crystal & case & theory & remark & result \\
\hline
Langmuir–Hinshelwood step HI* + O* → OH* + I* on Si-terminated tetragonal MoSi$_{2}$(112) & - & harmonic transition-state theory on r2SCAN+rVV10//rev-vdW-DF2 & the same calculation in rev-vdW-DF2 missed its lab check on barriers; the surface itself rearranges & log10 of the site-normalized forward rate constant in s⁻¹ at unit coverages, 200 °C 12.8; log10 of the site-normalized forward rate constant in s⁻¹ at unit coverages, 300 °C 12.6; log10 of the site-normalized forward rate constant in s⁻¹ at unit coverages, 400 °C 12.4; lg(k$_{rev}$/s⁻¹) at 300 °C, site-normalised, unit coverages -3.3 \\
reaction Ru(cod)(CO)3* + O* → Ru(CO)3* + cyclo[CH(O)CH2CH2CHCHCH2CH2CH]* on Ru(0001) & cod: 1,5-cyclooctadiene & harmonic transition-state theory on r2SCAN+rVV10//rev-vdW-DF2 & the same calculation in rev-vdW-DF2 missed its lab check on barriers; a ligand is bound by another atom than usual; the barrier may be too low, as DFT didn't follow the whole path; a much lower path may exist; only an estimate, as no saddle converged & log10 of the site-normalized forward rate constant in s⁻¹ at unit coverages, 200 °C -27.7; log10 of the site-normalized forward rate constant in s⁻¹ at unit coverages, 300 °C -20.4; log10 of the site-normalized forward rate constant in s⁻¹ at unit coverages, 400 °C -15.3 \\
the reaction MoO2Cl2* + B* → MoO2Cl* + BCl* on Mo(110) precovered with 23.2 B per nm² & 1.12 nm² cell & harmonic transition-state theory on RPBE//rev-vdW-DF2 & the barrier may be far too high, as the path may not begin at the reactant's lowest pose; may be too fast, as any rise to the separated fragments isn't counted & log10 of the site-normalized forward rate constant in s⁻¹ at unit coverages, 200 °C -5.8; log10 of the site-normalized forward rate constant in s⁻¹ at unit coverages, 300 °C -2.3; log10 of the site-normalized forward rate constant in s⁻¹ at unit coverages, 400 °C 0.1 \\
reaction CO* → C* + O* on Ni-terminated δ-Ni2Si(100) (axes b < a < c) & - & harmonic transition-state theory on r2SCAN+rVV10//rev-vdW-DF2 & the same calculation in rev-vdW-DF2 missed its lab check on barriers; the surface itself rearranges; a much lower path may exist & log10 of the forward rate constant in s⁻¹ at 200 °C -12.7; log10 of the forward rate constant in s⁻¹ at 300 °C -8.5; log10 of the forward rate constant in s⁻¹ at 400 °C -5.5; lg(k$_{rev}$/s⁻¹) at 300 °C, site-normalised, unit coverages 2.4; log10 of the reaction probability per gas-surface collision at 300 °C -6.9 \\
elementary step SiCl$_{3}$CH$_{3}$* → CH$_{3}$* + SiCl$_{3}$* on Si-terminated IrSi(011) (b < a < c setting) & - & harmonic transition-state theory on RPBE//rev-vdW-DF2 & only an estimate, as no saddle converged; the reactant is unbound in this method, so this means little & log10 of the forward rate constant in s⁻¹ at 200 °C -4.7; log10 of the forward rate constant in s⁻¹ at 300 °C -1.8; log10 of the forward rate constant in s⁻¹ at 400 °C 0.3 \\
*AlH$_{2}$ → *AlH + *H on the Al/Ni-terminated NiAl(110) facet & - & harmonic transition-state theory on RPBE//rev-vdW-DF2 & - & log10 of the forward rate constant in s⁻¹ at 200 °C 12.2; log10 of the forward rate constant in s⁻¹ at 300 °C 12.4; log10 of the forward rate constant in s⁻¹ at 400 °C 12.5; lg(k$_{rev}$/s⁻¹) at 300 °C, site-normalised, unit coverages 11.5 \\
the reaction Ti(HI)N* → TiN* + HI* on N/Ti-terminated TiN(100) & - & harmonic transition-state theory on r2SCAN+rVV10//rev-vdW-DF2 & the same calculation in rev-vdW-DF2 missed its lab check on barriers & log10 of the forward rate constant in s⁻¹ at 200 °C 8.4; log10 of the forward rate constant in s⁻¹ at 300 °C 9.2; log10 of the forward rate constant in s⁻¹ at 400 °C 9.7; lg(k$_{rev}$/s⁻¹) at 300 °C, site-normalised, unit coverages 12.9 \\
splitting of surface-bound AlH(acac) into AlH and acac adsorbates on the IrAl(110) surface terminated by aluminum and iridium & acac: acetylacetonate & harmonic transition-state theory on rev-vdW-DF2 & this method missed its lab check on barriers; a bond is so stretched that an adsorbate may be little more than its pieces; the saddle has no imaginary mode on a rigid slab; the surface itself rearranges; the barrier may be far too high, as the path may not begin at the reactant's lowest pose & log10 of the forward rate constant in s⁻¹ at 200 °C -10.0; log10 of the forward rate constant in s⁻¹ at 300 °C -6.5; log10 of the forward rate constant in s⁻¹ at 400 °C -4.0 \\
loss of one H atom from adsorbed CH$_{3}$CH$_{2}$I to the Cu(111) surface, leaving CH$_{2}$CH$_{2}$I* and H* & - & harmonic transition-state theory on RPBE//rev-vdW-DF2 & a reactant or product has no intact minimum; the reactant is unbound in this method, so this means little & log10 of the forward rate constant in s⁻¹ at 200 °C -3.8; log10 of the forward rate constant in s⁻¹ at 300 °C -0.9; log10 of the forward rate constant in s⁻¹ at 400 °C 1.1 \\
reaction of adsorbed H$_{2}$ with adsorbed O to form adsorbed OH and adsorbed H on tungsten (110) & - & harmonic transition-state theory on RPBE//rev-vdW-DF2 & - & log10 of the site-normalized forward rate constant in s⁻¹ at unit coverages, 200 °C 1.7; log10 of the site-normalized forward rate constant in s⁻¹ at unit coverages, 300 °C 3.6; log10 of the site-normalized forward rate constant in s⁻¹ at unit coverages, 400 °C 4.9; lg(k$_{rev}$/s⁻¹) at 300 °C, site-normalised, unit coverages 7.3 \\
loss of one O atom from adsorbed CF$_{3}$C(O)O to the Ir(211) surface, leaving CF$_{3}$CO* and O* & - & harmonic transition-state theory on rev-vdW-DF2 & this method missed its lab check on barriers & log10 of the forward rate constant in s⁻¹ at 200 °C 0.5; log10 of the forward rate constant in s⁻¹ at 300 °C 2.6; log10 of the forward rate constant in s⁻¹ at 400 °C 4.1; lg(k$_{rev}$/s⁻¹) at 300 °C, site-normalised, unit coverages 0.5 \\
CCHCHCHCCH$_{2}$CH$_{2}$CO + O → CCHCHCHCCHCH$_{2}$CO + OH reaction with all species adsorbed on Rh(111) & - & harmonic transition-state theory on rev-vdW-DF2 & this method missed its lab check on barriers & log10 of the site-normalized forward rate constant in s⁻¹ at unit coverages, 200 °C 1.9; log10 of the site-normalized forward rate constant in s⁻¹ at unit coverages, 300 °C 3.9; log10 of the site-normalized forward rate constant in s⁻¹ at unit coverages, 400 °C 5.3; lg(k$_{rev}$/s⁻¹) at 300 °C, site-normalised, unit coverages 4.6 \\